ZnHfN2 [I-42d], neutral V_{N}, 32-atom host supercell by r²SCAN+rVV10 => net spin moment of the cell 1 μB, largest spin moment on one atom 0.052 μB
eulytite (bismuth orthosilicate), Te_{Bi}, substitution level 1/8 by r2SCAN (remark: doubtful: the result may have an error that comes from the set-up or the analysis) => largest spin moment on one atom 0.217 μB
SrPtIn4 [P21/m], neutral O interstitial, 24-atom cell, from the pure elements by SevenNet-l3i5 (machine-learned potential) => formation energy -2.63 eV
yttrium orthoniobate (YNbO4) [P2/c], (010)-oriented surface, 5.4 Å slab by r²SCAN+D3(BJ) => electron affinity 2.86 eV
W5Mo4 (100) surface [C2/m], 9.4 Å slab by HSE06 => density of states within about 0.2 eV of the Fermi level 0.822 states/eV per atom
Y2NiZn7 [P-4m2] by OFR2 => density of states within about 0.4 eV of the Fermi level 0.586 states/eV per atom
Ta2W [C2/m], Mo substituting for W, 1 in 12 by r²SCAN+D3(BJ)-ATM+SOC (remark: doubtful: it includes the strain energy of another functional's geometry) => substitution energy -0.17 eV
Pb7SSe2Te4 [P1], Cl_{Te} (site 4 of 4), substitution level 1/8 by HSE06 (remark: doubtful: it includes the strain energy of another functional's geometry) => substitution energy -0.30 eV